Calculated properties

Ag8Ge (space group I4/mmm), (100) surface, 8.6 Å film; HSE06; work function Φ 4.17 eV
K5CoSeO2 (space group P4/mmm); r2SCAN; largest local magnetic moment (spin contribution) 1.754 μ_B